Q: What does r2SCAN meta-GGA give for Y2ScInN4 (space group I4/mmm)?
A: The theoretical largest eigenvalue gap in the neighborhood of the Fermi level is 0.847 eV and the theoretical E_gap (HOMO-LUMO) is 0.847 eV.

Task: estimate the DFT (PBE) result for a (100) surface slab of IrO₂ (thickness ≈ 11 Å).
Answer: work function Φ 6.03 eV

Q: What does PET-OMat-S (machine-learned potential) give for a neutral Te antisite on the In site (Te_In) (6-fold site) in In₃Te₄ (space group #227) (28-atom supercell, In-rich conditions)?
A: The ΔEf is 1.81 eV.

Task: estimate the PBE+D3(BJ) result for an atomically thin sheet of HfTaTe₄ (space group #10) (1 layer thick).
Answer: energy of cleavage 0.60 J/m²

Task: estimate the PET-MAD-S 1.6 (machine-learned potential) result for a (001)-oriented surface of PbCl2-type S₂Th (space group #62) (thickness t = 12.8 Å).
Answer: E_surf 0.85 J/m²

Task: estimate the DFT-LDA result for the (10-10) surface of In6PN5 (space group P31m) (5.5 Å film) (remark: doubtful: it includes the strain energy of another functional's geometry).
Answer: E_surf 1.49 J/m²

Q: What does r2SCAN+rVV10 give for Al2B4P3N3 (space group C2) (remark: doubtful)?
A: The N(E) within ~0.4 eV of EF is 0.177 states/eV per atom.

Task: estimate the LAK result for a Ta substitutional on Zr (Ta_Zr) in cubic Laves phase V₂Zr (substitution level 1/8).
Answer: N(E) within ~0.4 eV of EF 1.890 states/eV per atom